* amorphous oxide with a metal composition of In:Ga:Zn = 3:1:1, In atom (bonded to 5 O and 1 H; to 6 O without the defect; 2.01 Å from the defect) at an O vacancy holding one H (charge +1; as H on metal; the missing O was bonded to 3 In and 1 Zn; nearest metals In at 2.1 Å, In at 2.2 Å, Zn at 2.6 Å, In at 2.7 Å and Zn at 2.9 Å): LAK on r²SCAN geometries (remark: such values missed their lab check, which had only other elements; a learned potential made the glass) C_Q (e²qQ/h) of ¹¹⁵In -112 MHz
* C on O's site with added H near the interface of amorphous Al2O3 on β-Ga2O3(-201), β-Ga$_{2}$O$_{3}$, d = 0.8 Å from interface 1: TASK (remark: one site in one model; a metastable level in HSE06; the same calculation in HSE06 missed its lab check) (0/-1) charge transition level above the VBM of β-Ga$_{2}$O$_{3}$ 1.65 eV
* amorphous oxide of In and Ga in the atomic ratio 1:5, O atom (bonded to 1 In and 2 Ga at 1.83 to 2.07 Å), undefected host, quenched structure no. 3: r²SCAN with semicore states (remark: such values missed their lab check; a learned potential made the glass) ¹⁷O NMR quadrupolar coupling parameter C_Q 6.00 MHz
* a C vacancy near the interface of SiO2 on 4H-SiC(11-20), 6.9 Å into the 4H-SiC from interface 1, at a site bonded to 4 Si: HSE (remark: one site in one model; a metastable level; this method missed its lab check) optical transition level for charge 0 → -1 above E$_{V}$ of 4H-SiC 3.34 eV, E$_{relax}$ after vertical transition (0 → -1) 0.53 eV, optical transition level for charge -1 → 0 above E$_{V}$ of 4H-SiC 2.14 eV, E$_{relax}$ after vertical transition (-1 → 0) 0.68 eV, ΔQ = (Σ m$_{i}$ ΔR_i²)^½ between charge states 0 and -1 3.0 amu^½ Å
* amorphous oxide of Ga and Zn in the atomic ratio 1:1, O atom (bonded to 2 Ga and 2 Zn; to 2 Ga and 1 Zn without the defect; 3.11 Å from the defect) at interstitial H (charge -1; as a hydroxyl; nearest metals Zn at 2.2 Å, Zn at 2.4 Å, Ga at 2.5 Å, Ga at 3.0 Å and Ga at 3.0 Å): r²SCAN (remark: not checked against measurements; a learned potential made the glass; metals trap two of the electrons; includes a lasting rearrangement of the glass; without the cell's charged background, about 0.2 eV higher per unit of positive charge; with the core hole its sign may differ) initial-state ΔBE(O 1s) vs. the O mean in the defect-free film 0.85 eV, initial-state chemical shift of the O 1s XPS binding energy from the same atom's defect-free value 0.77 eV
* clean NiSi(010) slab (Miller indices referred to the Pnma cell with b shortest), C atom (bonded to H and 2 C; one of 2 alike) of intact adsorbed Pt(MeCp)Me3, areal coverage of 0.89 per square nanometer: PBEsol ΔSCF on r²SCAN+rVV10 geometries (remark: not checked against measurements; the thin slab distorts; the surface is metastable, as it has a lower form; partly dissociated, with a bond stretched by over 18%; at best metastable, as a reacted form is lower) core-level C 1s binding-energy shift (relative to C bonded to H, 2 C and Pt in gaseous Pt(MeCp)Me3, C-C 1.43 Å, C-Pt 2.33 Å, after adding the adsorbate-free surface's work function) -1.38 eV
* B4 OZn, (V$_{Zn}$ + Ga$_{Zn}$) complex, net magnetization 2 μB (q = +1), 1 μB (q = 0): HISS (remark: such barriers missed their lab check, and real ones can be far lower) E$_{b}$ (Marcus), electron capture, q = +1 0.55 eV, Marcus barrier for hole capture in charge state 0 0.00 eV
* outward diffusion of F at the Mo(100) surface, 1.3 F atoms/nm², from its most stable site up to 2.15 Å deep to that on the surface: RPBE on rescaled rev-vdW-DF2 geometries (remark: not checked against measurements) overall activation energy (no ZPE) 0.25 eV
* tungsten carbide (W$_{2}$C) in P$\bar{3}$1m, #162, interstitial Ga diffusion: r²SCAN q$_{Bader}$(Ga) at the transition state -0.10 e, magnetic moment of Ga at the transition state 0 μB, V$_{rel}$ (saddle point) 16.0 Å³, shortest Ga–W separation in the transition-state geometry 2.28 Å, shortest Ga–C separation in the transition-state geometry 2.73 Å
* Al$_{2}$O$_{3}$ on (0001)-oriented Al$_{0.25}$Ga$_{0.75}$N, Ga atom (bonded to 3 N at 1.94 to 1.97 Å and 1 S at 2.27 Å; bonded to the added S; 1.5 Å into the Al0.25Ga0.75N from the interface at the N face (000-1) of Al0.25Ga0.75N) at an N dangling bond (backed by three Ga) with S in place of the N (charge 0; 0.5 Å into the Al0.25Ga0.75N from the interface at the N face (000-1) of Al0.25Ga0.75N) in a stack: r²SCAN ΔSCF on HSE06 geometries (remark: atoms' shifts narrowly missed their lab check; one small model of the interface; the glass has partly ordered) Ga 2p binding energy minus its average over interior sites of the Al$_{0.25}$Ga$_{0.75}$N without the defect 0.30 eV
* wurtzite AlN with Zn on 16.7% of the cation sites and Ge on 16.7% of the cation sites, stress-free, one quasi-random Al32Zn8Ge8N48 cell, uniform polarization reversal through the layered hexagonal structure: HSE06 on r²SCAN+rVV10 geometries computed E$_{g}$ (at the transition state) 2.45 eV
* amorphous oxide with a metal composition of In:Ga:Zn = 3:2:1, O atom (bonded to 2 In and 1 Ga; 3.14 Å from the defect) at interstitial H (charge -1; as a hydroxyl; nearest metals Ga at 2.6 Å, In at 2.7 Å, In at 2.8 Å, In at 3.0 Å and In at 3.4 Å): r²SCAN (remark: not checked against measurements; a learned potential made the glass; it may ionize in a larger cell; metals trap two of the electrons, and in HSE06 such forms are almost never as stable as charge +1; without the cell's charged background, about 0.2 eV higher per unit of positive charge; with the core hole its sign may differ) initial-state ΔBE(O 1s) vs. the O mean in the defect-free film -0.19 eV, initial-state chemical shift of the O 1s XPS binding energy from the same atom's defect-free value -0.21 eV
* reaction Al(CH3CH(CH2)CH3)3(g) + Ru(EtCp)2(g) → RuAl(s) + 3 CH3C(CH2)CH3(g) + 14/3 CH3CCH(g) + 7/6 H2(g): ωB97M-V with measured sublimation enthalpies and rev-vdW-DF2's formation energy of the solid (remark: this method missed its lab check) heat of reaction at 298 K (ΔH) 8.65 eV
* zinc blende TeZn, H$_{i}$, charge -1, C2v symmetry, local vibrational mode: the 2nd highest of 4: PBEsol at r²SCAN's lattice harmonic vibrational frequency (64-site supercell, single k-point) 988 1/cm
* gaseous COBr, name: bromooxocarbon: binary-encounter-Bethe (BEB) theory on G0W0 levels//ωB97X-D3(BJ) (remark: not checked against measurements) electron energy at the ionization cross section maximum 74 eV
* ordered Hf$_{0.5}$Zr$_{0.5}$O$_{2}$ in Pc, #7, (H$_{i}$ + Al$_{Zr}$) complex, polar o-phase, (001) planes stacked Hf/Zr/Hf/Zr, q = +1, spin state S = 1/2, local symmetry ~C1: HSE (remark: a lower, rearranged state exists) total spin population on the Al atoms 0.00 electrons, total spin population on the H atoms 0.00 electrons, total spin population on the Hf atoms -0.01 electrons, total spin population on the O atoms 1.03 electrons, total spin population on the Zr atoms -0.03 electrons